NaCaTmBr$_{6}$ in P$\bar{3}$1c, trigonal by r²SCAN+rVV10 shifted to the HSE06 gap (remark: 4f levels left out) -> direct absorption onset at α = 1 μm⁻¹ 5.71 eV, calculated absorption onset energy minus bandgap 0.25 eV, direct absorption onset at α = 10 μm⁻¹ 5.90 eV, absorption coefficient at 589 nm from direct transitions 0.00 per μm, theoretical maximum power conversion efficiency of a 0.5 μm thick solar cell from direct absorption 0.0 %
Ba$_{2}$AlSbTe$_{5}$ in Cmc2$_{1}$, orthorhombic, Mössbauer signal from 121Sb nuclei by r²SCAN+rVV10 -> Sb Mössbauer shift δ (w.r.t. InSb) -6.71 mm/s, Sb quadrupole coupling constant 3.57 mm/s, Sb-site V$_{zz}$ -8.15 ×10²¹ V/m², asymmetry parameter of the electric field gradient at Sb 0.14
CoSF in P2/m, monoclinic by r2SCAN -> separation of the two highest valence bands in the VBM spin channel 0.14 eV
Ag$_{5}$Au$_{3}$ in I$\bar{4}$m2, tetragonal by r2SCAN -> volume 17.4 Å3/atom
Ti4NbZn in C2/m by r2SCAN -> volume 16.6 Å3/atom
NaSr3FeO6 in R-3c by r²SCAN+U -> average net Bader charge per Na atom 0.85 e, average net Bader charge per Sr atom 1.59 e, average net Bader charge per Fe atom 1.94 e, average net Bader charge per O atom -1.26 e
TiAu$_{2}$Zn$_{2}$ in Cmcm, orthorhombic by r2SCAN -> volume 15.8 Å3/atom
Ba$_{3}$CrPu$_{2}$O$_{9}$ in P3m1, trigonal by r²SCAN+U -> unsigned on-site spin magnetic moment (Cr, w/ SOC) 2.43 μB, total m$_{s}$ (with SOC) 3.67 μB per formula unit